Task: estimate the r²SCAN+rVV10 with HSE06 band edges result for the trigonal CaSb2O6(10-11)/orthorhombic InGaN2(010) [wurtzite (10-10)] heterojunction, fit 3.
Answer: ΔEv (CaSb2O6 relative to InGaN2) -2.42 eV and ΔEc (CaSb2O6 relative to InGaN2) 0.793 eV

Task: estimate the r²SCAN+rVV10 result for I4/mmm Ca4As2O(001) on Pm-3m TlCl(110), fit 2.
Answer: W_sep 0.985 J m-2, shortest nearest-neighbour distance across the interface 2.61 angstrom and interface dipole potential step ΔV -0.970 eV

Q: What does r²SCAN+rVV10 with HSE06 band edges give for a cubic CoAl(110) contact on tetragonal ThOTe(001) (remark: this method failed a lab check: a barrier's change between two metals on one substrate)?
A: The electron injection barrier is -0.222 eV and the hole injection barrier is 0.763 eV.

Q: What does r2SCAN give for the (001) surface of Pt6Cu5Ge [Cmmm]?
A: The specific surface energy is 1.79 J m-2.